HISS gives a vacant O site near the interface of SiO2 on the (001) surface of Si0.5Ge0.5 strained to Si (0.4 Å into the amorphous SiO2 from interface 1, at a site bonded to 2 Si) (remark: one site in one model; shallow levels aren't counted) a q (E_VBM ≤ EF ≤ E_CBM, Si0.5Ge0.5) of 0.00 e.